{"formula": "Sr2CuFeO3Se", "sg": "P4/nmm", "xc": "r²SCAN", "net moment [μB per atom]": 0.00}
{"formula": "Li2PbBr4", "sg": "P4/mmm, tetragonal", "xc": "r²SCAN+rVV10", "density [g/cm³]": 4.52, "energy above competing phases [meV/atom]": 139, "cohesive energy [eV/atom]": 3.06}
{"formula": "H5BNCl", "sg": "Cmc21", "xc": "r²SCAN+rVV10", "density [g/cm³]": 1.39, "energy above competing phases [meV/atom]": 25, "cohesive energy [eV/atom]": 3.56}
{"formula": "monoclinic chromium(II) sulfide", "xc": "r²SCAN", "density [g/cm³]": 4.18, "energy above competing phases [meV/atom]": 16, "cohesive energy [eV/atom]": 4.09, "observed": "density 4.09 g/cm³ (monoclinic, theoretical density); CrS (phase not stated): cohesive energy 824 kJ/mol (heats of formation)"}